DFT results

compound, symmetry, system, theory, remark, formation enthalpy [eV]
Cs2AgCuO4, Amm2, "neutral Cu vacancy, 32-atom cell, from the pure elements", MS-PBEl, doubtful: it includes the strain energy of another functional's geometry, 4.36
orthorhombic SrNi2Si, "Pmmn, No. 59", "neutral Si antisite on the Ni site (Si_{Ni}), 32 atoms per supercell, pure elements as reference", WC, doubtful: it includes the strain energy of another functional's geometry, 0.15
orthorhombic CaPtP, "Pmc2_1, No. 26", "neutral B in an interstitial position (B_{i}), 24 atoms per supercell, pure elements as reference", DFT (LDA), doubtful: it includes the strain energy of another functional's geometry, 2.07
TiSn2Pt2Se10, P3m1, "neutral Li interstitial, 45-atom cell, from the pure elements", DFT (r2SCAN), doubtful: it includes the strain energy of another functional's geometry, -1.53
hexagonal YNi3AlB, "P6/mmm, No. 191", "neutral Y vacancy (V_{Y}) (next to 6 Al, 12 Ni and 2 Y), 36 atoms per supercell, pure elements as reference", hybrid DFT (HSE06), doubtful: it includes the strain energy of another functional's geometry, 1.09
monoclinic AgInSe2O8, "C2/m, No. 12", "neutral O vacancy (V_{O}) (site 3 of 3), 36 atoms per supercell, pure elements as reference", DFT (r2SCAN), -, 1.42
orthorhombic MgCuSnS4, "Imma, No. 74", "neutral S vacancy (V_{S}) (next to 1 Cu, 2 Mg and 1 Sn), 28 atoms per supercell, pure elements as reference", DFT (r2SCAN), -, 0.16
tetragonal In3GaP2As2, "P-4m2, No. 115", "neutral As vacancy (V_{As}) (site 3 of 3), 32 atoms per supercell, pure elements as reference", hybrid DFT (HSE06), doubtful: it includes the strain energy of another functional's geometry, 2.78
rhombohedral Zn5Se3Te2, "R3m, No. 160", "neutral Te self-interstitial (Te_{i}), 40 atoms per supercell, pure elements as reference", hybrid DFT (HSE06), doubtful: it includes the strain energy of another functional's geometry, 3.11
monoclinic Rh2Ni5Al7, "P2/m, No. 10", "neutral Al antisite on the Ni site (Al_{Ni}) (site 2 of 3), 28 atoms per supercell, pure elements as reference", hybrid DFT (HSE06), doubtful: it includes the strain energy of another functional's geometry, 1.61
ScV2AlO6, R3, "neutral O vacancy (site 2 of 2), 40-atom cell, from the pure elements", DFT (r2SCAN), "doubtful: the run may have ended in a false, metastable or unconverged electronic or spin state", 5.88
trigonal Cd3HgSe3Te, "P3m1, No. 156", "neutral Se antisite on the Te site (Se_{Te}), 32 atoms per supercell, pure elements as reference", SOGGA, doubtful: it includes the strain energy of another functional's geometry, -0.16
monoclinic HfTi3O8, "Cm, No. 8", "neutral Hf antisite on the Ti site (Hf_{Ti}) (site 3 of 3), 36 atoms per supercell, pure elements as reference", MACE-MPA-0 (machine-learned potential), -, -1.49
tetragonal Ca2Pt3ZnSi4, "P-4m2, No. 115", "neutral Si self-interstitial (Si_{i}), 40 atoms per supercell, pure elements as reference", DFT (r2SCAN), -, 2.64
orthorhombic Pt5PdZn2, "Pbam, No. 55", "neutral Pt vacancy (V_{Pt}) (site 2 of 3), 32 atoms per supercell, pure elements as reference", DFT (LDA), doubtful: it includes the strain energy of another functional's geometry, 2.23
hexagonal Hf3Ta2Ge3, "P6_3/mcm, No. 193", "neutral Ta vacancy (V_{Ta}), 32 atoms per supercell, pure elements as reference", rev-vdW-DF2, doubtful: it includes the strain energy of another functional's geometry, 1.39
Ca2Au3Zn6, P31m, "neutral Zn vacancy (7-fold site), 33-atom cell, from the pure elements", DFT-PBEsol, -, 1.19
monoclinic Cd3Zn3TeS3Se2, "Cm, No. 8", "neutral S vacancy (V_{S}) (site 3 of 3), 36 atoms per supercell, pure elements as reference", DFT-PBEsol, doubtful: it relaxed to a cell whose proportions differ from the given one's by over 8%, 2.48
triclinic AgCuS6, "P-1, No. 2", "neutral S vacancy (V_{S}) (next to 2 Cu and 1 S), 32 atoms per supercell, pure elements as reference", HSE06+D3(BJ), doubtful: it includes the strain energy of another functional's geometry, 0.85
monoclinic Cd3Zn3S2Se4, "Pm, No. 6", "neutral Zn vacancy (V_{Zn}) (site 2 of 3), 24 atoms per supercell, pure elements as reference", DFT-PBEsol, -, 3.26
Ca2RhPt3, R-3m, "neutral O interstitial, 24-atom cell, from the pure elements", r²SCAN+D3(BJ)-ATM, -, -0.77
ZrPtSe2Te2, P-3m1, "neutral H interstitial, 24-atom cell, from the pure elements", rVV10, -, 0.72
orthorhombic CaLa2Cu4Si4, "Immm, No. 71", "neutral La vacancy (V_{La}), 33 atoms per supercell, pure elements as reference", MS-B86bl, doubtful: it includes the strain energy of another functional's geometry, 4.67
tetragonal TiV2MoO10, "P4, No. 75", "neutral F in an interstitial position (F_{i}), 28 atoms per supercell, pure elements as reference", hybrid DFT (HSE06), doubtful: it includes the strain energy of another functional's geometry, -0.38
monoclinic Ga5AlN6, "Pm, No. 6", "neutral O in an interstitial position (O_{i}), 24 atoms per supercell, pure elements as reference", MACE-MPA-0 (machine-learned potential), -, 1.10
In6P2AsSb3, Pmm2, "neutral Sb vacancy (site 3 of 3), 24-atom cell, from the pure elements", r²SCAN+SOC, doubtful: it includes the strain energy of another functional's geometry, 2.28
triclinic WMo3S3Se5, "P1, No. 1", "neutral Se antisite on the S site (Se_{S}) (site 3 of 3), 24 atoms per supercell, pure elements as reference", rVV10, -, 0.59
PrFe4As12, Im-3, "neutral Fe interstitial, 34-atom cell, from the pure elements", DFT-PBEsol, doubtful, 0.92
monoclinic InGa3N2As2, "Pm, No. 6", "neutral In antisite on the As site (In_{As}) (next to 3 Ga and 1 In), 32 atoms per supercell, pure elements as reference", r²SCAN+SOC, doubtful: it includes the strain energy of another functional's geometry, 2.36
orthorhombic SrCaGa4O8, "Imm2, No. 44", "neutral Sr antisite on the Ga site (Sr_{Ga}), 28 atoms per supercell, pure elements as reference", r²SCAN+rVV10, doubtful: it includes the strain energy of another functional's geometry, 1.68
MgMoO4, Cmcm, "neutral O interstitial, 36-atom cell, from the pure elements", DFT (LDA), doubtful: it includes the strain energy of another functional's geometry, 0.65
L21 TiFe2Ga, -, "neutral Ga vacancy (V_{Ga}), 32 atoms per supercell, pure elements as reference", r²SCAN+rVV10, doubtful, 2.33